Within r2SCAN+D4, β-As2Te3 [R-3m] is found to have a ΔHf of 0.02 eV atom⁻¹. In the lab, As2Te3 (C2/m) shows a formation enthalpy of -9 kcal/mol (298 K). Sc4MgB4ON2 [P-3m1] was studied in DFT-r2SCAN, where its ΔHf equals -1.55 eV atom⁻¹. Within DFT-r2SCAN, Be2Al3BS8 [C2] is found to have a ΔHf of -1.06 eV atom⁻¹. CsTi6Ge2Si4Te6 [Fmmm] was studied in DFT-r2SCAN, where its ΔHf equals -0.73 eV atom⁻¹. Within r2SCAN+U, monoclinic PtCuO3 [C2/m] is found to have a ΔHf of -0.77 eV atom⁻¹. rhombohedral VNbB2C [R3m] was studied in DFT-PBEsol, where its ΔHf equals -0.66 eV atom⁻¹. YGeAsO6 [P312] was studied in DFT-HSE06, where its ΔHf equals -2.20 eV atom⁻¹. orthorhombic CuTe5 [Cmcm] was studied in rev-vdW-DF2, where its ΔHf equals 0.03 eV atom⁻¹. W2Mo5Tc4RuAl2 [P4/mmm] was studied in DFT-PBEsol, where its ΔHf equals -0.16 eV atom⁻¹. Within DFT-r2SCAN, rhombohedral Eu2BN2Br [R-3m] is found to have a ΔHf of -1.59 eV atom⁻¹. Within DFT-r2SCAN, orthorhombic BeRuSi [Fdd2] is found to have a ΔHf of -0.64 eV atom⁻¹. Within DFT-r2SCAN, Nd2Cd6S9 [P31m] is found to have a ΔHf of -1.24 eV atom⁻¹.